DFT results

compound, space group, case, functional, remark, result, lab value
TaSn2SSe5, No. 156, "neutral Se vacancy defect (site 4 of 5), 36-atom cell, from the pure elements", r2SCAN+rVV10, -, defect formation enthalpy ΔH_f 1.62 eV, -
LaSc5Rh4(101), No. 123, 12.6 Å film, DFT-r2SCAN, -, specific surface energy 1.75 J m-2, -
In5Ga2AsSb6, Cm, "Ge substituting for Ga (next to 1 As and 3 Sb), 1 in 6", PET-MAD-S 1.6 (machine-learned potential), -, substitution energy E_sub 0.83 eV, -
Sc4GaGeC2(11-20), No. 187, 4.9 Å film, r2SCAN+SOC, doubtful: it includes the strain energy of another functional's geometry, specific surface energy 1.53 J m-2, -
B4 MgS(11-20), -, 18.1 Å film, DFT-PBEsol, -, specific surface energy 0.61 J m-2, -
gamma-InSe, R3m, "Ir substituting for In (site 2 of 2), 1 in 14", DFT-r2SCAN, -, calculated largest E_g near the Fermi energy 0.602 eV; calculated E_LUMO − E_HOMO 0.602 eV, "undoped InSe (γ, R3m): band gap 1.29 eV"
SrRh6GeAs3, P-6m2, -, DFT-HSE06, -, mean density of states in a window of roughly ±0.4 eV centred on E_F 0.343 states/eV per atom, -
MnFeCo2Ni4, P-4m2, "Cu substituting for Mn, 1 in 4", DFT-r2SCAN, -, mean density of states in a window of roughly ±0.4 eV centred on E_F 0.699 states/eV per atom; spin polarization ratio near the Fermi energy -56.10 %; net spin magnetization integrated over the cell 47.24 μ_B; largest single-site spin moment (m_max) 3.565 μ_B, -